Calculated properties

Formula & Case & Theory & Remark & Result \\
\hline
gaseous Hf(NCO)4 & name: tetrakis(isocyanato)hafnium & ωB97M-V//ωB97X-D3(BJ) & not checked against measurements & ionization energy without geometry relaxation 11.18 eV; adiabatic ionization energy 10.77 eV; vertical EA 0.63 eV; electron affinity (adiabatic) 1.23 eV; anion vertical detachment energy 2.63 eV \\
N dangling bond (backed by two Si) with added H near the interface of SiO2 on Si3N4 & 6.6 Å into the amorphous Si3N4 from interface 2 & HISS & one site in one model; a lower structure may be missing; not checked against measurements & H binding energy at fixed charge state q = +1 (free-atom reference, positive = bound) 3.82 eV; H binding energy at fixed charge state q = 0 (free-atom reference, positive = bound) 4.87 eV; binding energy with respect to atomic H (positive = exothermic binding) at E$_{F}$ = E$_{V}$ of amorphous Si$_{3}$N$_{4}$ 4.12 eV; binding energy of H relative to a free H atom (positive if bound), Fermi level at midgap of amorphous Si$_{3}$N$_{4}$ 4.22 eV; binding energy with respect to atomic H (positive = exothermic binding) at E$_{F}$ = E$_{C}$ of amorphous Si$_{3}$N$_{4}$ 1.58 eV \\
Pd single atom on defective free-standing 1H-MoTe$_{2}$ monolayer with one missing Mo atom & at its deepest site & r²SCAN+rVV10 & - & magnitude of z relative to the sheet midplane 0.00 angstrom; net atomic charge of Pd from Bader analysis -0.21 e; local magnetic moment on the Pd atom from Hirshfeld partitioning 0.06 μB; N↑ − N↓ 2 μB; nearest-neighbor Pd–Te distance 2.66 angstrom \\
the reaction NH2* → NH* + H* on Co/Si-terminated CoSi2(110) & - & harmonic transition-state theory on rev-vdW-DF2 & this method missed its lab check on barriers & log10 of the forward rate coefficient in s⁻¹ at 200 °C 2.5; log10 of the forward rate coefficient in s⁻¹ at 300 °C 4.4; log10 of the forward rate coefficient in s⁻¹ at 400 °C 5.7; 300 °C reverse rate constant per site at unit coverages, log10(k/s⁻¹) 4.1 \\